DFT results

r2SCAN predicts that oxygen vacancy (V_O) close to the interface between amorphous HfO$_2$ and amorphous SiO$_2$ (model 2) (at a depth of 1.0 Å in amorphous HfO$_2$ from interface 1) (remark: one site in one model; shallow levels aren't counted; a lower structure may be missing) has a stable charge with the Fermi level at the VBM of amorphous HfO2 of 2 e and a stable charge with the Fermi level at the CBM of amorphous HfO2 of 0.00 e.